Simulation summary

| crystal | case | method | remark | result |
|---|---|---|---|---|
| TiN(100) (clean surface) | surface Ti atom (bonded to 5 N, and to Cl of the adsorbate; 0.1 Å below the adsorbate-free surface's top heavy atom; one of 3 alike) beside reacted PCl3 (split into Cl2P (on Ti) and Cl (on Ti)), surface coverage 0.86 nm⁻² | PBEsol ΔSCF on r2SCAN+rVV10 geometries | its lab check passed, but had no case like this; other products may be lower | binding energy offset of the titanium 2p3/2 photoemission peak from the substrate's own peak 0.17 eV |
| hydroxylated (001) face of anatase-phase TiO₂ bearing 4.7 terminal OH groups per square nanometer | Ti atom (in C12H21O2Ti; bonded to 2 O and 5 C, and to O of the surface) of the adsorbed product of the step O-H* + Ti(C5Me5)(OMe)3 → O-Ti(C5Me5)(OMe)2* + MeOH, surface coverage 0.78 nm⁻² | r2SCAN ΔSCF on r2SCAN+rVV10 geometries | not checked against measurements; the real surface's full reconstruction is left out; the product may have lower forms; less sure for a transition metal in a compound | core-level Ti 2p3/2 binding-energy shift (relative to Ti bonded to 3 O and 5 C in gaseous Ti(C5Me5)(OMe)3) 0.48 eV; initial-state part of the Ti 2p3/2 shift (relative to Ti bonded to 3 O and 5 C in gaseous Ti(C5Me5)(OMe)3) 1.43 eV; final-state (screening) part of the Ti 2p3/2 shift (relative to Ti bonded to 3 O and 5 C in gaseous Ti(C5Me5)(OMe)3) -0.95 eV |